{"formula": "chalcopyrite CuGaS2", "sg": "I-42d", "xc": "DFT-r2SCAN", "a-axis CTE at 300 K [10⁻⁶/K]": 10.6, "linear thermal expansion coefficient αb at 300 K [10⁻⁶/K]": 10.6, "c-axis CTE at 300 K [10⁻⁶/K]": 6.9, "lab value": "linear thermal expansion coefficient = 7.7 10⁻⁶/K, linear thermal expansion coefficient = 6.9 10⁻⁶/K (tetragonal, along c)"}
{"formula": "In3Y9N2", "sg": "No. 164", "xc": "DFT-r2SCAN", "a-axis CTE at 300 K [10⁻⁶/K]": 11.6, "linear thermal expansion coefficient αb at 300 K [10⁻⁶/K]": 11.6, "c-axis CTE at 300 K [10⁻⁶/K]": 11.5}
{"formula": "BaGa4O7", "sg": "Pmn21", "xc": "DFT-r2SCAN", "a-axis CTE at 300 K [10⁻⁶/K]": 0.3, "linear thermal expansion coefficient αb at 300 K [10⁻⁶/K]": 6.8, "c-axis CTE at 300 K [10⁻⁶/K]": 14.2}
{"formula": "ordered Mg0.5Cd0.5Te", "sg": "No. 160", "xc": "r²SCAN+rVV10", "a-axis CTE at 300 K [10⁻⁶/K]": 5.1, "linear thermal expansion coefficient αb at 300 K [10⁻⁶/K]": 5.1, "c-axis CTE at 300 K [10⁻⁶/K]": 4.4}